* BaSr4O5 (space group C2/m), (010) surface, 7.3 Å film: r2SCAN+D4 electron affinity (EA) 0.9 eV
* monoclinic Ga4B2N4AsP (space group Cm): r2SCAN+rVV10 (remark: doubtful) m_e* 0.23 m_0
* Hf2ZnC, (10-10) film, about 8 Å thick (on the ordered crystal's own axes), with Sn for the outermost Zn: DFT (r2SCAN) theoretical energy gap 0.0 eV
* orthorhombic Al4Ag2MoNb (space group Pmm2), Vac_Al^{0} center (site 4 of 4), relative to the pure elements, supercell of 32 atoms: DFT (PBEsol) E_f 3.0 eV
* monoclinic Hg4SiSe6 (space group Cc): rMS-RPBEl theoretical largest eigenvalue gap in the neighborhood of the Fermi level 0.287 eV, theoretical energy gap between occupied and unoccupied states 0.287 eV
* rhombohedral Mo2TiSi2C5 (space group R3m), Vac_Ti^{0} center, 40-atom supercell: HSEsol near-Fermi-level density of states (DOS, window half-width ≈ 0.4 eV) 0.274 states/eV per atom
* hexagonal Ca3BPO3 (space group P63/mmc), Vac_B^{0} center, 48-atom supercell: DFT (r2SCAN) (remark: doubtful) total magnetic moment per cell 1 μ_B
* Hf2Zr2TaS10 (space group P-3m1), neutral S vacancy (site 2 of 5), 45-atom cell: r2SCAN+D3(BJ) near-Fermi-level density of states (DOS, window half-width ≈ 0.4 eV) 0.184 states/eV per atom
* orthorhombic ZnCa3 (space group Cmcm), Zn_i^{0} center, 24-atom supercell: WC near-Fermi-level density of states (DOS, window half-width ≈ 0.4 eV) 0.969 states/eV per atom
* orthorhombic GaCuMg6 (space group Amm2), Li_Mg center (site 2 of 4), substituted fraction x = 1/24: DFT (LDA) (remark: doubtful: it includes the strain energy of another functional's geometry) energy of substitution -0.3 eV
* orthorhombic IrNiCuS4 (space group Imma), Ni_Ir^{0} center, relative to the pure elements, supercell of 28 atoms: DFT (r2SCAN) (remark: doubtful: it includes the strain energy of another functional's geometry) E_f 0.2 eV
* BaMg2AuAg (space group I4mm), (100) surface, 4.5 Å film: r2SCAN+SOC (remark: doubtful) near-Fermi-level density of states (DOS, window half-width ≈ 0.2 eV) 0.504 states/eV per atom